When AuBa2As (R3m) is calculated with r2SCAN meta-GGA, the cell volume per atom is 38.2 Å³ per atom.
When AlCo3Ti2 (P4/mmm) is calculated with AM05, the cell volume per atom is 12.2 Å³ per atom.
We ran PET-MAD-S 1.6 (machine-learned potential) on Y4AsBiSb2 (Cmmm) and found that its cell volume per atom is 28.9 Å³ per atom.
We ran HSE06 hybrid DFT on PbSnF4 (Amm2) (remark: doubtful: it relaxed to a cell whose proportions differ from the given one's by over 8%) and found that its cell volume per atom is 18.8 Å³ per atom.